DFT results

[PBEsol] CoPt2Cu4 in No. 71: formation energy = -0.02 eV per atom
[PBEsol] ScFe2Pt9 in No. 123 (remark: not the ground state): formation energy = -0.46 eV per atom
[SCAN] Zr3ON in No. 161 (remark: doubtful: it includes the strain energy of another functional's geometry): formation energy = -2.01 eV per atom
[r2SCAN] InAl5P2Sb4 in No. 8: formation energy = -0.33 eV per atom
[LDA] Ti2SnN in No. 160 (remark: doubtful: it includes the strain energy of another functional's geometry): formation energy = -1.35 eV per atom
[rMS-RPBEl] TiTaMnIr in No. 216 (remark: doubtful: it includes the strain energy of another functional's geometry): formation energy = -0.51 eV per atom
[PBEsol] MgHfZrAg in No. 99: formation energy = -0.12 eV per atom
[PET-MAD-S 1.6 (machine-learned potential)] Sc8SnGe3N2 in Amm2: formation energy = -1.24 eV per atom